DFT results

With r2SCAN, we obtain for Cs2KMoF6 [No. 225] a Poisson's ratio (Hill) of 0.297, a longitudinal sound velocity v_l (polycrystalline) of 3.835 km s⁻¹, a transverse acoustic velocity v_T in polycrystalline form of 2.062 km s⁻¹ and an elastic-constant Debye temperature T_D of 254.7 K. With PBEsol, we obtain for PdCu4 [P42/m] (+2.4% biaxial strain in the (001) plane, other dimensions held) a DOS within ~0.4 eV of E_F of 0.327 states/eV per atom, a strain energy of 13.84 meV/atom and an average of the two in-plane principal stresses (tension taken as positive) of 7.565 GPa. With SevenNet-0 (machine-learned potential), we obtain for CdSnP2 [No. 31] an energy difference ΔE with respect to the I-42d ordered configuration of 45.37 meV/atom. Calculations on MgCuAgZn6 [No. 8] (+1.5% biaxial strain parallel to (010)) with SevenNet-l3i5 (machine-learned potential) yield a volume per atom of 15.4 Å^3/atom. With mTASK, we obtain for PoSe2 [No. 12] (remark: doubtful) a hole conductivity effective mass (directional harmonic mean) of 0.256 m_0. Calculations on AuSbO2 [No. 194] with PBEsol yield a formation energy per atom of -0.63 eV per atom. Calculations on CdSnF6 [No. 148] with r2SCAN0 yield a calculated lowest direct band-gap energy E_dir of 7.430 eV. Calculations on BaBiSe2F [No. 129] with r2SCAN yield a calculated E_gap of 0.91 eV.